Simulation summary

[r²SCAN+rVV10] bare Cu2O(111), reaction ZnEt2 → ZnEt* + Et* (dissociative adsorption), 1.24 nm² cell (remark: the reference surface relaxed to a lower form): newly formed Zn–O bond distance in the final state = 1.93 angstrom, newly formed C–Cu bond distance in the final state = 1.92 angstrom